First-principles data

1. amorphous ZrO2 with a Ta3Cr overlayer: r²SCAN with HSE06 band edges (remark: a learned potential made the glass; doubtful) hole barrier 4.017 eV
2. tetragonal AlInAs2(112) [zincblende (110)] grown on tetragonal AlGaAs2(100) [zincblende (110)], lattice match 3: r²SCAN+rVV10 work of separation 1.84 J/m², shortest distance across 2.43 Å, interface dipole -0.06 eV
3. Pn-3m Ag2O(110) on P-43m Cu3VSe4(110): r²SCAN+rVV10 work of separation 1.02 J/m², shortest distance across 1.88 Å, interface dipole -0.70 eV
4. WC-type MoP(10-10) grown on cubic Ge(100): r²SCAN+rVV10 (remark: this method failed a lab check: work of separation) work of separation 1.60 J/m²
5. 6H-SiC(000-1)–TiNi2Ga interface: r²SCAN with HSE06 band edges (remark: this method failed its lab check) electron barrier 1.22 eV, hole barrier 1.69 eV
6. NiAs-type RhTe(10-10)/orthorhombic Sr2Ta2O7(010) Schottky contact: r²SCAN+rVV10 with HSE06 band edges (remark: this method failed a lab check: a barrier's change between two metals on one substrate) electron barrier 1.77 eV, hole barrier 2.58 eV
7. tetragonal V3B2(100) grown on bcc Li(110): r²SCAN+rVV10 work of separation 2.38 J/m², shortest distance across 2.29 Å, contact potential 1.42 eV
8. CdSe1−xTex (x = 0.75)/InAs1−xSbx (x = 0.8125) heterojunction, strained to CdSe0.25Te0.75 (110): HSE06 + SOC (remark: a layer has next to no gap; this method failed a lab check: barrier for electrons) electron barrier from the first layer into the second -0.396 eV
9. Al on InAs(001): r²SCAN with HSE06 band edges (remark: this method failed a lab check: a barrier's change between two contacts on one III–V crystal; this method failed a lab check: a barrier's change between two nitrides or other such compounds on Si or Ge) electron barrier -0.47 eV, hole barrier 0.72 eV [measured: Al on InAs: Schottky barrier for holes = 0.38 eV ((110) face, 80 K, p-type, atomically clean or etched surface)]
10. Rh(001) on YPO4(100) (zircon structure): r²SCAN+rVV10 spacing 2.00 Å
11. single-layer WSSe (S side down) supported on Au(110): r²SCAN+rVV10 with HSE06 band edges (remark: this method failed a lab check: a barrier's change between two contacts, against spectra) electron barrier 0.493 eV, hole barrier 1.437 eV
12. Au(001)/InP(001) interface with Si on the In site, 1.43×10¹⁴ per cm²: DFT-HSE06 (remark: a nearly equal site gives another shift; the Fermi level reaches a band edge; an idealized interface; the same calculation in r2SCAN failed its lab check on Si and Ge) electron barrier -0.12 eV, hole barrier 1.47 eV
13. zinc-blende ZnTe(110)/tetragonal CdSnAs2(110) heterojunction: DFT-HSE06 (remark: not checked against measurements) valence offset (film less substrate) -0.19 eV, conduction offset (film less substrate) 1.66 eV
14. CuZn(110) on wurtzite-type AlN(10−10): r²SCAN+rVV10 spacing 2.19 Å
15. β-(InxGa1−x)2O3 (x = 0.125)/β-Al0.75In0.5Ga0.75O3 heterojunction, strained to β-Ga2O3 (010): a dielectric-dependent hybrid + SOC electron barrier from the first layer into the second 0.190 eV, calculated first layer's gap 4.846 eV, calculated second layer's gap 4.960 eV
16. hexagonal Hf5Si3(10-10)/orthorhombic Gd3NbO7(100) Schottky contact: r²SCAN+rVV10 with HSE06 band edges (remark: this method failed a lab check: a barrier's change between two metals on one substrate; 4f levels left out) electron barrier 0.35 eV, hole barrier 3.91 eV
17. rhombohedral NaYS2(0001)/rhombohedral KErTe2(0001) heterojunction: r²SCAN+rVV10 with HSE06 band edges (remark: 4f levels left out) valence offset (film less substrate) -1.59 eV, conduction offset (film less substrate) -0.05 eV
18. Mo(110) on ZrO2(111) (baddeleyite type): r²SCAN+rVV10 (remark: this method failed a lab check: a work of adhesion's change between two substrates) work of separation 1.85 J/m², work of adhesion (at most twice the metal's surface energy) 1.85 J/m², contact angle 117 degrees
19. Si(001)–Gd3Si5 interface, with Be segregation: r²SCAN with HSE06 band edges (remark: this method failed its lab check; 4f levels left out) electron barrier 0.35 eV, hole barrier 0.77 eV
20. trigonal NiTe2(0001) grown on orthorhombic Ta3I7(001): r²SCAN+rVV10 (remark: this method failed a lab check: work of separation) work of separation 0.18 J/m²
21. rhombohedral PdCoO2(01-12)/4H-CdBr2(0001) [4H polytype] Schottky contact: r²SCAN+rVV10 with HSE06 band edges (remark: this method failed a lab check: a barrier's change between two metals on one substrate) electron barrier 0.70 eV, hole barrier 3.19 eV
22. R-3m LiPb(10-11) on Pm-3m NbRh3(100): r²SCAN+rVV10 work of separation 2.86 J/m², shortest distance across 2.69 Å, contact potential -0.56 eV
23. AlP(001)–ZrC interface: r²SCAN with HSE06 band edges (remark: this method failed a lab check: a barrier's change between two contacts on one III–V crystal; this method failed a lab check: a barrier's change between two nitrides or other such compounds on Si or Ge) electron barrier 0.54 eV, hole barrier 1.72 eV
24. In(101) on Li-ended LiAlO2(101) (γ-LiAlO2 structure): r²SCAN+rVV10 (remark: this method failed a lab check: a work of adhesion's change between two substrates) work of separation 0.54 J/m², work of adhesion (at most twice the metal's surface energy) 0.54 J/m², contact angle 87 degrees